Computed values

Calculations on NH3 adsorbed on Ru(0001) precovered with 3.1 Me-amd per nm² (1.59 nm² cell, Me-amd: N,N'-dimethylacetamidinate) with rev-vdW-DF2 yield a net Bader charge on the adsorbate of 0.11 e, a work function change on adsorption of -0.23 eV and a highest harmonic wavenumber of the adsorbate of 3492 cm-1.